* water-induced W–O bond scission in aqueous WO2(OH)-OWO2OH (a molecular model of WO3), model with 2 extra explicit waters, bond hydrolysis in pure water: ωB97M-V/C-PCM//B3LYP-D4 (remark: this method missed its lab check; in ωB97M-V/SMD it lies below a neighboring minimum, so is no barrier from that side; includes the metal's uptake of water; the metal may hold too few waters; forms with a further bridge, which can be much lower, were left out) Gibbs free energy of activation for W–O bond cleavage at 25 °C relative to the separated reactants -38.5 kJ mol⁻¹